Calculated properties

r²SCAN gives a zinc substitutional on silver in AgInS2 (space group Fdd2) (biaxial ε_∥ = -1% on (110), doping level 1/8) a substitution energy of -0.1 eV. PET-OMat-S+D3(BJ) (machine-learned potential) predicts that ordered In0.5Ga0.5Se (space group P3m1) has a heat of formation of -0.5 eV/atom.